Simulation summary

MoS2, knocked-on sulfur atom, 2H polytype (3 Mo neighbours), 150-atom box at 0 K on the r2SCAN+rVV10 lattice, knock-on aimed ~3° off one bond, into its partner, 3° from head-on at a bonded neighbour, 47° from the c axis, clearing the Mo atom 2.4 Å ahead by 0.1 Å by r2SCAN molecular dynamics (remark: not checked against measurements; from the kinematics of one head-on collision with a free atom) → lowest H ion impact energy that can deliver the threshold recoil for any residual damage 200 eV, lowest He ion impact energy that can deliver the threshold recoil for any residual damage 60.0 eV, lowest B ion impact energy that can deliver the threshold recoil for any residual damage 31.4 eV, lowest F ion impact energy that can deliver the threshold recoil for any residual damage 25.4 eV, lowest Ar ion impact energy that can deliver the threshold recoil for any residual damage 24.0 eV, lowest As ion impact energy that can deliver the threshold recoil for any residual damage 28.2 eV
GaP (F-43m), recoiling Ga atom, bonded to 4 P, 144-atom cell at 0 K, kicked along [1 1 0.17], 28° from pointing at a bonded neighbour, on a line that passes 0.5 Å from the Ga atom 3.8 Å ahead by r2SCAN molecular dynamics (remark: not checked against measurements; the atoms were still rearranging at a trajectory's end; from the kinematics of one head-on collision with a free atom) → lowest H ion impact energy that can deliver the threshold recoil for any residual damage 609 eV, lowest He ion impact energy that can deliver the threshold recoil for any residual damage 167 eV, lowest B ion impact energy that can deliver the threshold recoil for any residual damage 73.6 eV, lowest F ion impact energy that can deliver the threshold recoil for any residual damage 50.8 eV, lowest Ar ion impact energy that can deliver the threshold recoil for any residual damage 36.9 eV, lowest As ion impact energy that can deliver the threshold recoil for any residual damage 34.2 eV